Simulation summary

crystal & symmetry & system & method & formation energy [eV per atom] & experimental value \\
\hline
monoclinic LuO3Ti & Cc, #9 & - & r2SCAN+U & -3.54 & - \\
monoclinic Ba2GaGe2K2 & Pm, #6 & - & DFT-r2SCAN & -0.47 & - \\
hexagonal O2Zr & P-6, #174 & no spin & DFT-r2SCAN & -3.62 & O2Zr (monoclinic, P21/c): formation enthalpy = -1100.6 kJ/mol (298 K) \\
monoclinic Co5Ge & C2/m, #12 & - & DFT-r2SCAN & 0.01 & - \\
orthorhombic S5TaTi2 & Cmcm, #63 & - & r2SCAN+rVV10 & -1.50 & - \\
rhombohedral In2LiO6Ru & R3, #146 & - & DFT-r2SCAN & -1.59 & - \\
monoclinic ErO6SeY & Cc, #9 & - & r2SCAN+rVV10 & -2.60 & - \\
trigonal I7ScTe & P3m1, #156 & - & r2SCAN+rVV10 & -0.57 & - \\